Calculated properties

1. OH-terminated α-cristobalite SiO2(101), 4.9 single SiOH/nm², reaction O-Zr(C5H5)(NMe2)2* + H → O-Zr(C5H5)(NMe2)* + HNMe2 (ligand's removal by a hydrogen atom; following O-H* + ZrCp(NMe2)3 → O-Zr(C5H5)(NMe2)2* + HNMe2; the grafted Zr is bonded to one O of the surface), 1.63 nm² cell: RPBE//r²SCAN+rVV10 (remark: not checked against measurements; the surface has already gained unpaired spins) adsorption energy before reaction (negative if bound) -0.31 eV
2. amorphous InGaZnO4 cooled from the melt at 270 K/ps, Zn atom (bonded to 3 O; to 4 O without the defect; 1.87 Å from the defect) at an O vacancy (charge 0; the missing O was bonded to 1 Ga and 2 Zn; nearest metals Ga at 1.5 Å, Zn at 1.7 Å, Zn at 1.9 Å, Ga at 2.7 Å and Ga at 2.7 Å): LAK on r²SCAN geometries (remark: such values missed their lab check; a learned potential made the glass; includes a lasting rearrangement of the glass) quadrupole coupling C_Q of ⁶⁷Zn 27.9 MHz
3. gaseous NbMe4⁻, triplet, anion of: tetramethylniobium: ωB97X-D3(BJ) zero-point energy 3.664 eV
4. diamond cubic Si (space group Fd-3m), Ir on Si's site, neutral, 1 unpaired electron, 1e20 defects/cm³: HSE06 (partly with r²SCAN force constants) + T-matrix and Boltzmann transport (remark: the same calculation in r2SCAN missed its lab check; leaves out scattering by the defect's spin or reorientation; rough, as its electronic state depends on the k-points) mean phonon-defect scattering rate from the mass change alone (1 THz) 1.2 ns⁻¹, mean phonon-defect scattering rate from the mass change alone (1.5 THz) 11 ns⁻¹, mean phonon-defect scattering rate from the mass change alone (2 THz) 120 ns⁻¹, mean phonon-defect scattering rate from the mass change alone (3 THz) 160 ns⁻¹, mean phonon-defect scattering rate from the mass change alone (4 THz) 76 ns⁻¹, mean phonon-defect scattering rate from the mass change alone (6 THz) 73 ns⁻¹
5. Co(iPr-amd)2 adsorbed on Co/Si-terminated CoSi2(110), iPr-amd: N,N'-diisopropylacetamidinate: r²SCAN+rVV10//rev-vdW-DF2 (remark: the same calculation in rev-vdW-DF2 missed its lab check on binding energies; may be bound too weakly, as this method favours another spin) harmonic free energy of adsorption at 10 Pa (200 °C) -0.53 eV, harmonic free energy of adsorption at 10 Pa (300 °C) -0.15 eV, harmonic free energy of adsorption at 10 Pa (400 °C) 0.22 eV
6. amorphous In-Ga-Zn oxide (In:Ga:Zn = 4:2:3), Zn atom (bonded to 4 O; 3.75 Å from the defect) at interstitial H (charge +1; as a hydroxyl; nearest metals In at 2.6 Å, In at 2.6 Å, In at 2.7 Å, Ga at 2.8 Å and In at 3.0 Å): DFT (r2SCAN) (remark: such values missed their lab check; a learned potential made the glass) quadrupole coupling C_Q of ⁶⁷Zn -31.7 MHz, field-gradient asymmetry η 0.67
7. Ta at the Σ5 twist boundary on the (001) plane of bcc Mo, 1.01 solute atoms per nm²: DFT (r2SCAN) (remark: this method missed its lab check) segregation energy from its most stable site in bulk Mo (negative if bound) (most stable site) -0.06 eV
8. HfZrO4 (space group Pc), C on O's site, polar orthorhombic phase, Hf and Zr in alternate (001) planes, charge +3, spin 1/2, on the O site with 2 Hf and 2 Zr at a mean 2.19 Å, about C1 symmetry, nucleus: O with 2 Zr at 2.12 to 2.30 Å and 2 Hf at 2.12 to 2.33 Å, 2.76 Å from the atom with the most spin: hybrid DFT (HSE06) principal ¹⁷O hyperfine value (smallest in size) -7.99 MHz, principal ¹⁷O hyperfine value (middle in size) -8.24 MHz, principal ¹⁷O hyperfine value (largest in size) -21.9 MHz, core-polarization part of the isotropic ¹⁷O hyperfine coupling 3.32 MHz
9. aluminium nitride (AlN), P interstitial, charge -1: HSE06 (partly with r²SCAN force constants) + T-matrix (remark: not checked against measurements; the defect's scattering is probably a little low; a weak resonance can come from the cell's size) resonant phonon-scattering frequency 2.9 THz
10. pristine GaP(110), reaction AsH3(g) → AsH2* + H* (dissociative adsorption; AsH2 goes to the Ga atom and H to the P atom) at two bonded surface atoms (bare Ga and bare P), 1.25 nm² cell: HSE06-D3(BJ)//r²SCAN+rVV10 (remark: r2SCAN+rVV10 missed its lab check on barriers) activation barrier (from the adsorbed state) 1.15 eV, transition-state energy (relative to the separated reactants) 0.26 eV, reverse barrier 1.44 eV
11. pristine Ru(0001), HfCl4 adsorbed on a full inhibitor layer of acetic acid (bound by AcOH → C2H3O2* + ½ H2; 7.6 per nm²), 1.57 nm² cell: transition-state theory on optB88-vdW//r²SCAN+rVV10 (remark: not checked against measurements; with estimated vibrations) log10 of the rate constant of molecular desorption in s⁻¹ (150 °C) 12.2, log10 of the rate constant of molecular desorption in s⁻¹ (250 °C) 13.0
12. monoclinic (P21/c) ZrO2 with V on 12.5% of cation sites and N on 6.25% of anion sites, stress-free, one quasi-random Zr28V4O60N4 cell: DFT (LDA) mean static permittivity (at fixed strain) 26.2, lowest principal static permittivity (at fixed strain) 17.3, middle principal static permittivity (at fixed strain) 22.8, highest principal static permittivity (at fixed strain) 38.5
13. a-HfO2 with OH coverage of 6.7 nm⁻², C atom (bonded to H, O and C, and to O of the surface) of intact adsorbed butanal, coverage 0.84 per nm²: r²SCAN on r²SCAN+rVV10 geometries (remark: one small patch, and a learned potential made the glass; a bond of the surface opens) Bader charge of C (ground state) 1.02 e, Bader charge of C (with the core hole, counting its charge) -0.09 e, adsorbate's gain of Bader electrons with the core hole (which overstates the charge transfer) 0.62
14. gaseous SiHCl2, name: dichlorosilyl radical: r²SCAN-D4//ωB97X-D3(BJ) adiabatic ionization energy 7.93 eV
15. Hf0.5Zr0.5O2:Y (Pca2₁, 6.25% cation-site substitution, 1.56% of O sites vacant for charge balance), (111) film at -1% biaxial strain, one quasi-random Hf15Zr15Y2O63 cell, single domain, axis 1 the long one and 3 along the polarization as counted from fluorite: r²SCAN+rVV10 (remark: not checked against measurements) elastic constant C11 397 GPa, elastic constant C22 394 GPa, elastic constant C33 386 GPa, elastic constant C23 133 GPa, elastic constant C13 129 GPa, elastic constant C12 165 GPa
16. gas-phase reaction [ZnMeF]2 → 2 ZnMeF: PBE0-D3(BJ) (remark: not checked against measurements) dissociation enthalpy at 298 K 106.4 kJ/mol, reaction entropy at 298 K and 1 bar 120 J/(mol K)